DFT results

a-Al2O3 with an OH site density of 7.2 sites/nm², MoO2Cl2 adsorbed on a full inhibitor layer of pivalic acid (bound by tBuCOOH + OH* → C5H9O2* + H2O; 3.6 per nm²), less one molecule per cell,, 1.11 nm² surface unit cell, gas-phase pressure of 10 Pa | transition-state theory on optB88-vdW//r2SCAN+rVV10 (remark: not checked against measurements; one patch of a glass that a learned potential made; the slab has a lower form; with estimated vibrations) | log10 of the equilibrium fractional coverage by the intact molecule, ignoring reactions (400 °C) -5.4
a-SiO2 with an OH site density of 4.1 sites/nm², bis(ethylcyclopentadienyl)ruthenium adsorbed on a full inhibitor layer of (diethylamino)trimethylsilane (bound by SiMe3(NEt2) + H* → SiC3H9* + C4H11N; 2.8 per nm²), less one molecule per cell,, 1.45 nm² surface unit cell, gas-phase pressure of 10 Pa | transition-state theory on optB88-vdW//r2SCAN+rVV10 (remark: not checked against measurements; one patch of a glass that a learned potential made; the slab has a lower form; with estimated vibrations) | log10 of the equilibrium fractional coverage by the intact molecule, ignoring reactions (250 °C) -4.6
amorphous Si3N4 with 4.3 NH2 and 4.3 NH per nm², bis(ethylbenzene)molybdenum adsorbed, 1.16 nm² cell, gas at 10 Pa | transition-state theory on optB88-vdW//r2SCAN+rVV10 (remark: not checked against measurements; a structure isn't fully relaxed; crowded by its periodic images; one patch of a glass that a learned potential made; the slab has a lower form) | log10 of the equilibrium fractional coverage by the intact molecule, ignoring reactions (250 °C) -3.0
clean TiN(100), tricarbonyl(2,3-dimethylbutadiene)ruthenium adsorbed on a full inhibitor layer of acetylacetone (enol) (bound by Hacac → C5H7O2* + ½ H2; 3.4 per nm²), less one molecule per cell,, 1.78 nm² surface unit cell, gas-phase pressure of 10 Pa | transition-state theory on r2SCAN+rVV10 (remark: not checked against measurements; its electronic state is in doubt; with estimated vibrations) | log10 of the equilibrium fractional coverage by the intact molecule, ignoring reactions (250 °C) -10.9
clean (0001) surface of ruthenium, HfCl4 adsorbed on a full inhibitor layer of benzotriazole (bound by benzotriazole → C6H5N3*; 1.9 per nm²), less one molecule per cell,, 1.57 nm² surface unit cell, gas-phase pressure of 10 Pa | transition-state theory on rev-vdW-DF2//r2SCAN+rVV10 (remark: not checked against measurements; with estimated vibrations) | log10 of the equilibrium fractional coverage by the intact molecule, ignoring reactions (250 °C) 0.0
clean (110) surface of molybdenum, tricarbonyl(cycloheptatriene)molybdenum adsorbed on a full inhibitor layer of bis(dimethylamino)dimethylsilane (bound by SiMe2(NMe2)2 → SiC6H17N2* + ½ H2; 2.0 per nm²), 1.54 nm² surface unit cell, gas-phase pressure of 10 Pa | transition-state theory on r2SCAN+rVV10 (remark: not checked against measurements; it binds more strongly between the inhibitors; with estimated vibrations) | log10 of the equilibrium fractional coverage by the intact molecule, ignoring reactions (250 °C) -7.9
monoclinic HfO2(-111) chlorinated to 2.3 Cl/nm² at terminal sites and 6.9 Cl/nm² at bridging sites, bis(cyclopentadienyl)ruthenium adsorbed, 1.31 nm² surface unit cell, gas-phase pressure of 10 Pa | transition-state theory on HSE06-D3(BJ)//r2SCAN+rVV10 (remark: not checked against measurements; includes the strain of a crowded layer) | log10 of the equilibrium fractional coverage by the intact molecule, ignoring reactions (250 °C) -7.0
clean (110) surface of tungsten, bis(tert-butylimido)bis(dimethylamido)molybdenum adsorbed on a full inhibitor layer of ethanol (bound by EtOH → C2H5O* + ½ H2; 6.7 per nm²), 1.48 nm² surface unit cell, gas-phase pressure of 10 Pa | transition-state theory on optB88-vdW//r2SCAN+rVV10 (remark: not checked against measurements; with estimated vibrations) | log10 of the equilibrium fractional coverage by the intact molecule, ignoring reactions (250 °C) -6.4